crystal  symmetry  method  energy of formation of a 5 nm nanocrystal based on surface slabs optimised with an ML potential instead of DFT [eV/atom]
LaWBO<sub>6</sub>  No. 4  r²SCAN+rVV10, with faces that a learned potential relaxed and DFT didn't  -2.849